Simulation summary

According to r²SCAN+D3(BJ), MgSnO2 (P4mm) has an energy relative to the Imma order of 14.27 meV/atom.